Crystal, Symmetry, System, Theory, Remark, Result, experiment
TiN, #139, "V(Ti)⁰ center, Ti-rich chemical potentials, 54 atoms per supercell, biaxial ε_∥ = +0.75% in (001)", DFT (PBEsol), -, formation energy E_f 3.65 eV, -
ScCu3In2O6, C2/m, "(010) surface, 4.9 Å film", r²SCAN+rVV10, -, calculated band-gap energy 0.89 eV, -
Al4In7GaN12, #156, "V(Al)⁰ center (site 1 of 2), calculated in a cell of 24 atoms", DFT-LDA, -, total magnetization of the cell 2.969 μB; largest single-site spin moment (m_max) 0.752 μB, -
2H-WTe2, #194, "ultrathin sheet, 2 monolayers", rVV10, -, direction-averaged hole mass m_h (harmonic mean) 0.418 m₀, -
Sb2SSeTe, #160, "ultrathin sheet, 2 monolayers", HSE06@PBE, doubtful, electron affinity (EA) 3.84 eV, -
hexagonal Y2O3, #164, "(0001) surface plane, 5.9 Å thick", HSE06@PBE, -, calculated smallest valence-to-conduction band gap at the same k-point 5.737 eV, bulk Y2O3 (Ia-3): band gap = 5.6 eV (approximate value)
Ti4Co7Ge6, #229, "Ti(Co)⁰ center (6-fold site), 34-site supercell, all Δμ = 0 relative to the elemental phases", r2SCAN meta-GGA, doubtful: it includes the strain energy of another functional's geometry, formation energy E_f 1.38 eV, -
Cd4SeS3, P-43m, -, PET-OMat-S+D3(BJ) (machine-learned potential), -, mixing enthalpy with respect to F-43m CdS and F-43m CdSe 3.980 meV atom⁻¹, -
rutile-type SiO2, -, "(100) surface plane, 8.5 Å thick", DFT (PBE), -, ionization energy 8.61 eV, SiO2 (amorphous): ionisation energy = 9.4 eV
IrPdGe, #129, "(100) surface plane, 5.8 Å thick", DFT (PBEsol), doubtful: it includes the strain energy of another functional's geometry, γ_surf 1.67 J m⁻², -
In2AuSb3, Imm2, "(010) surface, 20.9 Å film", DFT (PBEsol), -, E_vac − E_F 4.73 eV, -
MgZnO2, #123, "(110) surface plane, 8.6 Å thick", PBE+D3, doubtful: it includes the strain energy of another functional's geometry, γ_surf 1.12 J m⁻², -
SnGe7, #156, "Bi(Sn) center, 1 in every 4 substituted", DFT-LDA, -, substitution energy E_sub 0.87 eV, -
YSc2InN4, Pmm2, "neutral Ne interstitial, under +2% of biaxial strain in the (001) plane (on the ordered crystal's own axes), 32-atom cell", PBE0, -, calculated largest gap near E_F 2.677 eV; calculated gap between the highest occupied and lowest unoccupied levels 2.677 eV, -
Ga3AsSb2, #44, -, DFT (PBE), -, average volume per atom 27.9 Å³/atom, -
Ag, R-3m, "(0001) surface, 4.7 Å film", SCC-DFTB (tight binding), -, DOS within ~0.2 eV of E_F 0.346 states/eV per atom, -
MoW2N3, #155, "V(Mo)⁰ center, 24-site supercell, all Δμ = 0 relative to the elemental phases", PET-MAD-S 1.6 (machine-learned potential), -, formation energy E_f -1.94 eV, -
MgCdS2, #156, "P(S) center (next to 1 Cd and 3 Mg), 1 in every 18 substituted", vdW-DF2, -, total magnetization of the cell 1 μB; largest single-site spin moment (m_max) 0.591 μB, -
LiV2O5, Pnma, -, HSE06 hybrid DFT, -, calculated gap between the highest occupied and lowest unoccupied levels 2.646 eV; largest single-site spin moment (m_max) 0.985 μB, -
Ga2Al2AsP3, #42, -, GFN1-xTB (tight binding), -, isotropic shear modulus μ (Hill approximation) 35.02 GPa; Hill-averaged Young's modulus 88.33 GPa; mixing enthalpy with respect to P-4m2 GaAlAs2 and P-4m2 GaAlP2 -20.66 meV atom⁻¹; Poisson's ratio ν_H in the Hill approximation 0.261; Vickers hardness (empirical model) 5.288 GPa; aggregate compressional wave velocity V_P 5.639 km/s, -
ZnGeAs2, #160, "(11-20) surface plane, 4.0 Å thick", DFT (PBEsol), -, electron affinity (EA) 4.38 eV, "ZnGeAs2 (chalcopyrite, I-42d): electron affinity = 4.2 eV"
HfZrSiGeO8, I-4m2, -, SevenNet-l3i5 (machine-learned potential), -, incompressibility 202 GPa, -
RhCo, P-6m2, "(11-20) surface, 4.0 Å film", DFT (PBE), -, γ_surf 2.30 J m⁻², -
Ge5SnSiC5, #6, -, DFT (PBEsol), -, ΔH_f 0.67 eV atom⁻¹, -
ZnTe, -, "(10-10) slab, t ≈ 11 Å, outermost Te atoms replaced with Se", DFT (PBEsol), -, ionization energy 5.43 eV, -
Mn2Sb, P4/nmm, "(100) surface, 7.7 Å film", DFT (PBEsol), "not the ground state; doubtful: the cells may differ in a second way, such as a distortion that only some of them made, so their differences needn't come from the stated change", net magnetization 1.90 Bohr magnetons per atom, -
face-centered cubic Ac, -, -, PET-OMat-S (machine-learned potential), -, average volume per atom 45.4 Å³/atom, -
AuCuAl4, #66, -, WC, -, DOS within ~0.4 eV of E_F 0.344 states/eV per atom, -
Mn2SeTe, #160, -, DFT (PBEsol), not the ground state, average volume per atom 27.0 Å³/atom, -
bcc V, -, "(311) surface plane, 4.1 Å thick", DFT (PBE), -, γ_surf 2.66 J m⁻², "V (bcc, Im-3m): mean surface energy = 2.5 J/m²"
α-AlF3, R-3c, -, PET-MAD-S 1.6 (machine-learned potential), -, isotropic shear modulus μ (Hill approximation) 66.03 GPa; Hill-averaged Young's modulus 130.7 GPa; elastic stiffness coefficient c11 114.2 GPa; elastic stiffness coefficient c12 -45.03 GPa; elastic stiffness coefficient c13 34.13 GPa; elastic stiffness coefficient c33 182.2 GPa, -
AuS, -, "(10-10) film, about 10 Å thick, with Te for the outermost S", DFT (PBEsol), -, average distance from each atom to its closest neighbor 2.419 angstrom; vertical distance between the top and bottom atoms 9.161 angstrom; shortest interatomic distance between a substituted site and the remainder of the film 2.572 angstrom, -